Simulation summary

Mo1 Nb1 Si1 (space group Pnma), (001) face, 8.0 Å thick film | PBEsol | surface energy σ: 2.66 J/m2
Pd1 Sn1 (space group P6$_3$/mmc), (10$\bar{1}$0) face, 10.6 Å thick film | N12 (remark: doubtful: it includes the strain energy of another functional's geometry) | surface energy σ: 0.88 J/m2
double perovskite Ca$_2$AlNbO$_6$, (010) face, 5.4 Å thick film | PBEsol | surface energy σ: 1.21 J/m2
Ir2 Sc3 Sn1 (space group P4/mmm), (101) face, 9.0 Å thick film | HSE06 (remark: doubtful: it includes the strain energy of another functional's geometry) | surface energy σ: 1.68 J/m2
Pt1 Sb1 Sr1 (space group P$\bar{6}$m2), (11$\bar{2}$0) face, 6.8 Å thick film | MS-B86bl (remark: doubtful: it includes the strain energy of another functional's geometry) | surface energy σ: 0.92 J/m2
Co3 Si1 Ta2 (space group P6$_3$/mmc), (10$\bar{1}$0) face, 4.2 Å thick film | HISS (remark: doubtful: it includes the strain energy of another functional's geometry) | surface energy σ: 3.34 J/m2
Au2Pd3Sn2 (space group C2/m), (001) surface, 13.0 Å film | r2SCAN | surface energy σ: 0.85 J/m2
Ca3 Cu1 Rh1 (space group Pmmn), (001) face, 12.9 Å thick film | rev-vdW-DF2 (remark: doubtful: it includes the strain energy of another functional's geometry) | surface energy σ: 0.69 J/m2
Hf1 In1 Pt1 Rh1 (space group I$\bar{4}$m2), (100) face, 6.3 Å thick film | r2SCAN | surface energy σ: 1.79 J/m2
As1 Ba2 Ga1 P1 (space group Pmmn), (100) face, 4.3 Å thick film | r2SCAN | surface energy σ: 0.52 J/m2
Ag1 Ca2 N1 (space group Cmcm), (001) face, 7.3 Å thick film | PET-OMAD-S (machine-learned potential) | surface energy σ: 0.59 J/m2
Cs2RuCl6 (space group Fm-3m), (110) surface, 3.6 Å film | PBEsol | surface energy σ: 0.13 J/m2
As2 Cs1 In1 Mg1 (space group C2/m), (010) face, 8.8 Å thick film | PBEsol | surface energy σ: 0.47 J/m2
Mo3 Nb1 V1 (space group Cmcm), (001) face, 4.4 Å thick film | PET-OMAD-S (machine-learned potential) | surface energy σ: 2.67 J/m2
Ca1 Mn1 O1 S1 (space group Cmc2$_1$), (100) face, 5.6 Å thick film | PET-OMat-S (machine-learned potential) (remark: not the ground state) | surface energy σ: 0.79 J/m2
MgLaY (space group I4mm), (100) surface, 9.4 Å film | PBEsol | surface energy σ: 0.94 J/m2